DFT results

Formula  Space group  System  Functional  VBM depth below vacuum [eV]
ordered Hg0.2Zn0.8Te  #44  (100) face, 6.5 Å thick film  hybrid DFT (HSE06)  5.67